Formula, Symmetry, System, Method, Remark, Result
clean Ru(0001), -, "reaction Hf(OiPr)4 → Hf(OiPr)3* + OiPr* (Hf(OiPr)4 = tetraisopropoxohafnium) at a full inhibitor layer of butanethiol (bound by BuSH → C4H9S* + ½ H2; 5.7 per nm²), less one molecule per cell,, in-plane cell area 1.57 nm², pressure of the gas 10 Pa", transition-state theory on r²SCAN+rVV10, "not checked against measurements; from a constrained structure, not a true saddle; the final products' energy is unknown; with estimated vibrations", "log10 of the net rate per site in s⁻¹, ignoring competing reactions (150 °C) -42.5; log10 of the net rate per site in s⁻¹, ignoring competing reactions (250 °C) -35.4; log10 of the net rate per site in s⁻¹, ignoring competing reactions (350 °C) -30.5"
Al3Sc, Pm-3m, "Fe substituting for Al at the (111) antiphase boundary, 1/2[1-10] translation across the fault plane", RPBE on r²SCAN geometries, not checked against measurements, "segregation energy (on the site nearest the fault plane, negative if bound) 0.228 eV; segregation energy (on the lowest site near the fault, negative if bound) -0.147 eV"
"silylated a-SiO2 (OSiMe3: 2.1 nm⁻², OH: 2.1 nm⁻²)", -, "etch step (*O)3Si(OH) + HCl(g) → (*O)2SiCl(OH) + *OH (HCl breaking the Si-O back bond), reaction site: Si, initial bonds to O: 1.61, 1.61, 1.62 and 1.65 Å, bond broken: 1.65 Å, cell area: 1.45 nm²", transition-state theory on HSE06-D3(BJ)//r²SCAN+rVV10, r2SCAN+rVV10 missed its lab check on barriers; one patch of a glass that a learned potential made; one site of one small amorphous model; the reference surface relaxed to a lower form, "log10 of the rate of crossing the barrier in s⁻¹ (from the gas at 1 Torr, per free site, 25 °C) -28.7; log10 of the rate of crossing the barrier in s⁻¹ (from the gas at 1 Torr, per free site, 250 °C) -15.5; log10 of the rate of crossing the barrier in s⁻¹ (from the gas at 1 Torr, per free site, 600 °C) -8.4; log10 of the rate constant of crossing the barrier in s⁻¹ (from the adsorbed state, 25 °C) -23.6; log10 of the rate constant of crossing the barrier in s⁻¹ (from the adsorbed state, 250 °C) -8.3; log10 of the rate constant of crossing the barrier in s⁻¹ (from the adsorbed state, 600 °C) -0.3"
"Si(100)-(2×1), with one Cl on each dimer atom", -, "etch step (*Si)2(*SiCl)Si• + CH3F(g) → (*Si)2(*SiCl)SiF + CH3(g) (the dangling bond taking F from CH3F), 1.18 nm² cell", r²SCAN+rVV10, -, zero-point correction to the activation barrier (from the adsorbed state) -0.06 eV; zero-point correction to the transition-state energy (relative to the separated reactants) -0.04 eV; zero-point correction to the adsorption energy before reaction 0.02 eV; zero-point correction to the reaction energy (from the separated reactants to the separated products) -0.18 eV
β-Si3N4(0001) with 6.0 NH2 and 6.0 NH per nm², -, "etch step (*N)2(*NH)Si(OCH3) + H2O(g) → (*N)2Si(OCH3)(OH)···*NH2 (H2O adding across the Si-N back bond (to *NH)), 1.50 nm² cell", HSE06-D3(BJ)//r²SCAN+rVV10, -, "calculated gap of the thin slab with its surface states (before the step) 4.23 eV; highest occupied level of the slab (before the step, relative to vacuum) -4.88 eV; lowest unoccupied level of the slab (before the step, relative to vacuum) -0.65 eV; calculated gap of the thin slab with its surface states (at the transition state) 4.29 eV; calculated gap of the thin slab with its surface states (with the products adsorbed) 4.29 eV"
low-density a-InGaZnO4 (ρ = 5.24 g/cm³), -, "O atom (bonded to 1 In, 1 Ga and 1 Zn; 2.90 Å from the defect) at an O vacancy holding one H (charge -1; as H on metal; the missing O was bonded to 2 In, 1 Ga and 1 Zn; nearest metals Zn at 1.8 Å, Ga at 1.9 Å, In at 2.0 Å, In at 2.6 Å and In at 3.8 Å)", LAK on r²SCAN geometries, "such values missed their lab check; a learned potential made the glass; it may ionize in a larger cell; metals trap two of the electrons, and in HSE06 such forms are almost never as stable as charge +1", quadrupole coupling C_Q of ¹⁷O 5.01 MHz
sodium adatom on freestanding polycrystalline-type graphene with a 21.8° tilt grain boundary of pentagon-heptagon (5-7) dislocations, -, at its final position after adsorption, r²SCAN+rVV10, -, Bader charge of Na 0.92 e; shortest Na-C distance 2.58 Å
the fcc Rh(111) / 7 atomic planes of Ta-terminated rock-salt TaN(111) / fcc Cu(111) junction, -, "listed from the bottom up, matched at 12:9:13 surface cells, strained by up to 1.2%, each crystal's close-packed rows turned from the last one's by 30° then 14°", r2SCAN, an idealized interface; a layer is distorted or partly rebuilt; a lower structure may exist, net Bader charge per area of the lower Rh -7.9 e/nm²; net Bader charge per area of the TaN 12.5 e/nm²; net Bader charge per area of the upper Cu -4.5 e/nm²